First-principles data

crystal  space group  system  observed  theory  remark  result
chalcopyrite-type CuPN$_{2}$(102) surface  -  -  -  r2SCAN+rVV10  -  work function 5.5 eV
dysprosium aluminate perovskite  -  -  -  r2SCAN+rVV10  4f moments left out  net moment 0.0 μB/atom
Al1 O6 Sc3  #148  -  -  hybrid DFT (HSE06)  -  electronic permittivity 3.74; lowest optical vibration at Γ 177 cm⁻¹; highest vibration at Γ, with the longitudinal shift 772 cm⁻¹; mean frequency of the polar vibrations 389 cm⁻¹
Na2PO3  C2/m  -  -  hybrid DFT (HSE06)  -  volume 14 Å³/atom
Li4 Mn2 O16 Ti3 V3  #1  -  -  r2SCAN+U, with HSE06's ε∞  -  static permittivity 25
CuAlSeS  I212121  temperature: 300  -  Boltzmann equation in PET-MAD, on a structure that the potential relaxed and DFT didn't  -  share of the lattice thermal conductivity that is tunnelling between modes at 300 K by the Boltzmann equation in a learned potential 2.87 %; share of the heat-carrying phonons' scattering that is by four-phonon collisions at 300 K by the Boltzmann equation in a learned potential 15.0 %; free path beyond which half of the heat is carried at 300 K by the Boltzmann equation in a learned potential 130.9 nm; lattice thermal conductivity along a at 300 K by the Boltzmann equation in a learned potential 4.57 W/(m K); lattice thermal conductivity along b at 300 K by the Boltzmann equation in a learned potential 4.50 W/(m K); lattice thermal conductivity along c at 300 K by the Boltzmann equation in a learned potential 4.50 W/(m K)
CrAs (chromium arsenide)  #194  -  -  DFT (r2SCAN)  -  shear modulus 67 GPa; Young's modulus 166 GPa
Cu$_{2}$MgSnS$_{4}$ (copper magnesium tin sulfide)  #121  -  -  r2SCAN+rVV10  -  lattice thermal conductivity along a at 300 K by the Boltzmann equation in r2SCAN 6.66 W/(m K); lattice thermal conductivity along b at 300 K by the Boltzmann equation in r2SCAN 6.66 W/(m K); lattice thermal conductivity along c at 300 K by the Boltzmann equation in r2SCAN 5.84 W/(m K); free path beyond which half of the heat is carried at 300 K by the Boltzmann equation in r2SCAN 122.5 nm; mean lattice thermal conductivity with one isotope of each element at 300 K by the Boltzmann equation in r2SCAN 6.45 W/(m K); share of the heat-carrying phonons' scattering that is by four-phonon collisions at 300 K by the Boltzmann equation in r2SCAN 17.9 %
Al2SiTe  I-42d  gap: HSE06, wavelength: 589, thickness: 500  -  r2SCAN with independent particles and HSE06's gap  -  spread of the onset of absorption between polarisations 0.05 eV; absorption coefficient at 589 nm 0.03 per μm; limiting solar efficiency of a film 500 nm thick 8.1 %; electronic permittivity by independent particles 9.39
ilmenite magnesium titanate  -  -  band gap = 3.7 eV (geikielite)  GW (G0W0@r2SCAN)  -  calculated band gap 5.9 eV
B2 K1 O6 Sb1  #9  gap: HSE06, wavelength: 589, thickness: 500  -  r2SCAN with independent particles and HSE06's gap  -  spread of the onset of absorption between polarisations 0.40 eV; absorption coefficient at 589 nm 0.00 per μm; limiting solar efficiency of a film 500 nm thick 0.0 %; electronic permittivity by independent particles 2.77; Abbe number 55.8
O6 Sn1 Zr2  #162  -  -  B3LYP  -  net moment 0.0 μB/atom